First-principles data

Q: What does PBEsol give for the surface step with line direction [010] on the (100) plane of titanium nitride [Fm-3m, No. 225] (unreconstructed, one layer high, from the vicinal (301) surface with terraces 6.3 Å wide) (remark: rough, as it depends on the slab's thickness; such dipoles came out smaller than the few measured ones)?
A: The step-induced dipole moment μ per edge repeat (μ > 0 lowers the work function) is -0.008 D.

Task: estimate the RPBE on rescaled PBEsol geometries result for the surface step with line direction [1-10] on the (110) plane of ruthenium aluminide [Pm-3m, No. 221] (unreconstructed, one layer high, from the vicinal (5 5 -1) surface with terraces 14.9 Å wide, lowest-energy edge termination in PBEsol at midway chemical potentials, whose least coordinated atom is Al with 7 neighbours, with 0.5 more Al atoms per period than the crystal and its terraces would have) (remark: such dipoles came out smaller than the few measured ones).
Answer: step-induced dipole moment μ per edge repeat (μ > 0 lowers the work function) 0.070 D